Calculated properties

## Si (space group Fd-3m), ordered alloy with As substituting for 1 of 32 Si atoms, charge-neutral Si31As cell with I-43m symmetry, sheared on the (111) plane in the [11-2] direction, remaining stresses relaxed to zero
r²SCAN results
volume strain εV under 1.4% applied shear strain: 0.0 %
volume strain εV under 3.5% applied shear strain: 0.0 %
volume strain εV under 7% applied shear strain: -0.1 %
volume strain εV under 10.5% applied shear strain: -0.3 %
volume strain εV under 14% applied shear strain: -0.6 %
volume strain εV under 17.5% applied shear strain: -0.9 %